DFT results

Task: estimate the DFT-r2SCAN result for Al on Ge's site next to interstitial F in diamond-cubic Ge (Fd-3m) (at the measured lattice, charge 0, atom: Ge with 1 Al at 2.42 Å and 3 Ge at 2.43 to 2.44 Å, 2.4 Å from the defect).
Answer: ground-state Bader charge of Ge -0.53 e and Ge Bader charge variation ΔQ with respect to the perfect lattice -0.53 e